First-principles data

When the elementary step HBr* → Br* + H* on N/Mo(110) (N precoverage 8.0 nm⁻²) (simulation cell of 1.12 nm² in the surface plane) is calculated with RPBE//rev-vdW-DF2 (remark: the layer rearranges into a higher form than its reference, and a lower one may exist; the barrier may be far too high, as the top wasn't joined to the reactant; any barrier to entering the layer is left out; no saddle, as the path falls straight to the products), the apparent activation energy along the proposed path, relative to the reactant in the gas phase is 0.80 eV.
When the reaction AlH3(N(CH3)3)* → AlH2(N(CH3)3)* + H* on Ru(0001) precovered with 13.8 Al per nm² (simulation cell of 1.02 nm² in the surface plane) is calculated with rev-vdW-DF2 (remark: this method missed its lab check on clean surfaces' barriers; the surface itself rearranges; no saddle, as the path falls straight to the products; further bonds break past the saddle; the top lies below the separated reactants or products), the apparent activation energy along the proposed path, relative to the reactant in the gas phase is -0.97 eV.
We ran optB88-vdW//rev-vdW-DF2 on bond cleavage in SiH₂I₂* giving SiH₂I* + I* on Si-terminated C54-TiSi₂(111) after preadsorption of 17.6 Ti atoms nm⁻² (simulation cell of 1.36 nm² in the surface plane) (remark: the same calculation in rev-vdW-DF2 missed its lab check on clean surfaces' barriers; no saddle, as the path falls straight to the products; a reactant or product has no intact minimum; further bonds break past the saddle) and found that its apparent activation energy along the proposed path, relative to the reactant in the gas phase is -5.23 eV.
We ran RPBE//rev-vdW-DF2 on SiH₄(ads) → SiH₃(ads) + H(ads) on Rh(111) at a Cl precoverage of 4.0 nm⁻² (simulation cell of 1.01 nm² in the surface plane) (remark: any barrier to entering the layer is left out; no saddle was found on the path; further bonds break past the saddle) and found that its apparent activation energy along the proposed path, relative to the reactant in the gas phase is 0.24 eV.